First-principles data

Within HSE06 on r2SCAN geometries, a Ga atom (bonded to 5 O; 3.89 Å from the defect) at interstitial H (charge -1; as H on metal; nearest metals Ga at 1.7 Å, In at 2.3 Å, Ga at 2.5 Å, Ga at 2.6 Å and Zn at 3.1 Å) in amorphous phase of InGaZnO4 (270 K/ps quench) (remark: such values missed their lab check; a learned potential made the glass; usually not the lowest form at this charge) is found to have a ⁷¹Ga quadrupole coupling C_Q (eQV_zz/h) of -11.8 MHz.